{"compound": "orthorhombic perovskite KNbO3", "system": "substitutional H on the O site (6-fold site), substituted fraction x = 1/18", "method": "WC", "theoretical max. energy gap near E_F [eV]": 1.528, "theoretical energy separation between the highest filled and lowest empty states [eV]": 0.000}
{"compound": "potassium uranium oxide (K2UO4)", "space_group": "I4/mmm, No. 139", "system": "neutral missing O atom (2-fold site), 35 atoms per supercell", "method": "HISS", "theoretical max. energy gap near E_F [eV]": 1.678, "theoretical energy separation between the highest filled and lowest empty states [eV]": 1.225, "net spin magnetic moment per cell [μB]": 2, "maximum site-projected spin moment [μB]": 1.145}
{"compound": "Ga6AlAs5Sb2", "space_group": "I-4m2", "system": "neutral As-on-Sb antisite, 28-atom cell", "method": "PBEsol0", "theoretical max. energy gap near E_F [eV]": 1.464, "theoretical energy separation between the highest filled and lowest empty states [eV]": 1.464}
{"compound": "AgPS4Zn", "space_group": "I-4, No. 82", "system": "substitutional As on the P site, substituted fraction x = 1/5", "method": "DFT-HSE06", "theoretical max. energy gap near E_F [eV]": 2.928, "theoretical energy separation between the highest filled and lowest empty states [eV]": 2.928, "observed": "undoped AgPS4Zn (phase not stated): band gap 2.76 eV"}